Computed values

| crystal | system | method | remark | nuclear quadrupole coupling constant CQ of ⁴⁷Ti [MHz] |
|---|---|---|---|---|
| rutile TiO2 | Mo substitutional on Ti, charge 0, spin 1, about C2h symmetry, nucleus: Ti with 6 O at 1.93 to 2.00 Å, 3.59 Å from the atom with the most spin, mean of 2 alike | r2SCAN on HSE06 geometries | not checked against measurements | -17.0 |